Computed values

Task: estimate the r2SCAN+rVV10 result for Sr3PbF8 in No. 139.
Answer: volume 16 Å³/atom

Q: What does a hydrogen-like model (on r2SCAN's band mass) give for lithium on the zinc site in ZnIn2SnP4 in No. 121 (remark: a hydrogen-like estimate)?
A: The defect's acceptor level, above the valence-band top is 0.03 eV and the defect's deepest level, from the nearer band edge is 0.03 eV.

Task: estimate the r²SCAN result for the Zr5RuSb2 (110) surface in No. 140.
Answer: surface energy 1.2 J/m2

Q: What does HSE give for DyTiO3Cl in No. 12?
A: The volume is 15 Å³/atom.

Task: estimate the r2SCAN+rVV10 result for the Y4Mo4O11 (120) surface in No. 55 (remark: may be polar).
Answer: surface energy 2.2 J/m2

Q: What does r2SCAN+rVV10 give for the (120) surface of Ca5Ga2As6 in Pbam (remark: perhaps lowered by a distortion)?
A: The surface energy is 1.0 J/m2.

Task: estimate the r2SCAN+DMFT at 600 K with a fixed double counting, paramagnetic result for iron distannide (FeSn2) in No. 140 (double counting: fixed, kelvin: 600).
Answer: paramagnet's gap by DMFT 0.0 eV, paramagnet's largest lasting local moment along one axis by DMFT 1.48 μB and largest instantaneous local moment along one axis by DMFT 2.17 μB

Q: What does HSE give for CuIn2PSe2 in No. 119?
A: The calculated least direct gap is 0.81 eV, the calculated band gap with spin-orbit coupling is 0.75 eV, the density is 5.30 g/cm³ and the energy above competing phases is 2 meV/atom.

Q: What does r²SCAN give for the (101) surface of RbIn3S5 in P2/m?
A: The adsorption energy of whole H2 in r2SCAN is -0.08 eV.

Task: estimate the r²SCAN result for TiOsP in No. 189.
Answer: volume 14 Å³/atom

Q: What does r2SCAN+rVV10, against HSE06's band edges give for interstitial Co in realgar (As4S4) in P21/c?
A: The defect's donor level, below the conduction-band bottom is 1.46 eV, the defect's acceptor level, above the valence-band top is 2.11 eV and the defect's deepest level, from the nearer band edge is 1.08 eV.

Task: estimate the r²SCAN result for CaLaCo4Ge4 in No. 123.
Answer: largest atomic moment 1.02 μB, magnetisation 0.00 T, size of the spin polarisation at Fermi level 0.00 % and lead of parallel spins over the best other order -33 meV per magnetic atom

Task: estimate the r²SCAN result for magnesium orthotitanate (Mg2TiO4) in No. 91.
Answer: volume 11 Å³/atom

Task: estimate the HSE result for the neutral sulfur vacancy in Cd3ZnS4 in No. 215 (at the S-rich extreme).
Answer: formation energy 2.9 eV

Q: What does r2SCAN+U give for Mg2V4O9 in No. 9?
A: The energy of a vacancy of O in a face is 3.82 eV.

Q: What does r2SCAN+rVV10 give for the orthorhombic zinc monoantimonide (010) surface?
A: The surface energy is 0.6 J/m2.

Q: What does r²SCAN give for the RbCdGeAs2 (100) surface in No. 2?
A: The surface energy is 0.3 J/m2.

Task: estimate the the study of doping limits (r2SCAN+rVV10, against HSE06's band edges) result for Pb2TeSe in R-3m.
Answer: n-type doping limit below the conduction-band bottom -0.09 eV and p-type doping limit above the valence-band top -0.27 eV

Task: estimate the r²SCAN result for tetragonal BiOCl in P4/nmm.
Answer: density 7.53 g/cm³, energy above competing phases -98 meV/atom and cohesive energy 3.56 eV/atom
Experimentally, it has a density of 7.7 g/cm³ (bismoclite, calculated from X-ray cell).

Q: What does HSE give for CsSnSe3 in No. 2?
A: The calculated band gap is 2.1 eV.

Task: estimate the r²SCAN result for Dy2Ni3Si5 in Ibam.
Answer: density 7.20 g/cm³, energy above competing phases -17 meV/atom and states at Fermi level 0.24 per eV per atom

Task: estimate the r²SCAN result for the Y3In5 (111) surface in No. 63 (remark: on (111), next to In and Y).
Answer: energy of H2's fragments side by side in r2SCAN -0.62 eV

Task: estimate the r2SCAN+rVV10 result for Cu2ZnSnTe3Se in No. 1.
Answer: net magnetic moment 0.0 μB/atom

Q: What does r²SCAN give for alpha-ThSi2-type lanthanum digermanide in No. 141?
A: The volume is 24 Å³/atom.

Task: estimate the HSE result for TbOBr in No. 166 (remark: 4f levels left out).
Answer: calculated band gap 3.6 eV

Q: What does HSE give for Mg2CdZn2S5 in No. 119?
A: The formation energy is -1.2 eV/atom.

Q: What does r²SCAN give for Ca3Au3In in Pnma?
A: The volume is 24 Å³/atom.

Task: estimate the r²SCAN result for ZrNbGa in No. 139.
Answer: volume 19 Å³/atom

Q: What does r²SCAN give for the WNiSi (111) surface in No. 62 (NSP calculation)?
A: The work function is 4.7 eV.

Task: estimate the r²SCAN result for Pr3CuSi2 in No. 62.
Answer: formation energy -0.6 eV/atom

Task: estimate the r2SCAN+U result for Ni2SiO4 in Fd-3m.
Answer: density 5.32 g/cm³ and energy above competing phases -7 meV/atom
Experimentally, Ni2SiO4 (Fd-3m) has a density of 5.35 g/cm³ (spinel).

Task: estimate the r²SCAN result for ScTiN in No. 62.
Answer: density 4.15 g/cm³, energy above competing phases 106 meV/atom, cohesive energy 5.86 eV/atom and states at Fermi level 0.51 per eV per atom